Computed values

1. thermal ALD of CoSi<sub>2</sub> on Co/Si-terminated CoSi<sub>2</sub>(110) using Co(CO)<sub>3</sub>(NO), Si<sub>2</sub>Cl<sub>6</sub> and H<sub>2</sub> in sequence, doses: 10 Pa for 2 s then 100 Pa for 10 s then 100 Pa for 10 s, with 5 s purges: a mean-field microkinetic model on r2SCAN+rVV10//rev-vdW-DF2 (worse than guessing on published processes) (remark: this model missed its lab check; the model has no sink for the precursor's carbon, so any that stays limits growth; saturation is unsure, as dense layers rebuild the surface; no growth of CoSi2, with solid Si3N4 favoured; that may be false, as this functional puts deposition too far uphill) net Co deposition per ALD cycle at 100 °C 0.00 atoms/nm², net Si deposition per ALD cycle at 100 °C 0.00 atoms/nm², net Co deposition per ALD cycle at 200 °C 0.012 atoms/nm², net Si deposition per ALD cycle at 200 °C 0.025 atoms/nm²